Q: What does r2SCAN molecular dynamics give for the recoil ejection of Al from the surface of clean Al(111) + 29.0 F/nm² (kick along the outward normal to the Al atom, which has 6 Al-F and 3 Al-Al bonds to the surface and lies 0.98 Å below the highest atom, 0.83 nm² cell at 0 K, one trajectory after a recoil of 22.91 eV)?
A: The attractive force drawing Al back to the surface after 35.24 fs is 2.53 eV/Å, the attractive force drawing Al back to the surface after 41.44 fs is 2.37 eV/Å, the attractive force drawing Al back to the surface after 49.55 fs is 1.98 eV/Å, the attractive force drawing Al back to the surface after 56.92 fs is 1.59 eV/Å and the attractive force drawing Al back to the surface after 66.52 fs is 1.22 eV/Å.